According to optB88-vdW//rev-vdW-DF2, the reaction HCN* → CN* + H* on Al-terminated D023-ZrAl3(110) (remark: the same calculation in rev-vdW-DF2 missed its lab check) has a barrier height from the adsorbed reactant to the transition state of 1.07 eV and an ETS relative to the gas-phase reactant of -0.79 eV. At the rev-vdW-DF2 level, the reaction Rh(MeCp)(chd)* → Rh(chd)* + (MeCp)* on Rh(111) precovered with 7.6 CO per nm² (1.57 nm² cell, chd: 1,3-cyclohexadiene) (remark: this method missed its lab check on clean surfaces' barriers; the saddle is mainly another motion than the bond's breaking) shows a barrier height from the adsorbed reactant to the transition state of 0.37 eV. According to r2SCAN+rVV10//rev-vdW-DF2, NH3* dissociation into NH2* + H* on the Ir(211) surface at an acac coverage of 1.6 nm⁻² (1.82 nm² cell, acac: acetylacetonate) (remark: the same calculation in rev-vdW-DF2 missed its lab check on clean surfaces' barriers; the layer rearranges into a lower form than its reference; the layer has a lower arrangement that the search missed; counts from the reactant's rearranged layer; the search may have missed a lower arrangement of the layer) has a barrier height from the adsorbed reactant to the transition state of 1.16 eV. According to RPBE//rev-vdW-DF2, the reaction Cu(hfac)(cod)* → Cu(CF3C(O)CC(CF3)O)(cod)* + H* on Al-terminated θ-CuAl2(001) precovered with 1.6 CH3CH(CH2)CH3 per nm² (1.83 nm² cell, cod: 1,5-cyclooctadiene, hfac: hexafluoroacetylacetonate) (remark: the surface itself rearranges; an adsorbed state may be short-lived; it may split as it lands; the layer has a lower arrangement that the search missed; the layer rearranges into a lower form than its reference) has a barrier height from the adsorbed reactant to the transition state of 2.02 eV.